At the r2SCAN on r2SCAN+rVV10 geometries level, a freestanding (110)-oriented cubic fluorite CeO2 (Fm-3m) film 8 cation layers thick (1 H2O adsorbed on each surface per 42 Å² cell) (remark: not checked against measurements) shows an energy relative to the bulk cubic (fluorite, Fm-3m) phase and free H2O at 0 K of 263.5 meV per cation.